ordered Cd$_{0.75}$Hg$_{0.25}$S$_{0.25}$Se$_{0.75}$ (Pm, monoclinic) | PBEsol | polycrystalline shear wave velocity: 1.572 km/s | Debye temperature (elastic): 175.1 K
Al$_{2}$Co$_{3}$Mn (P4/mmm, tetragonal) | revTPSS | net magnetization: 0.73 Bohr magnetons per atom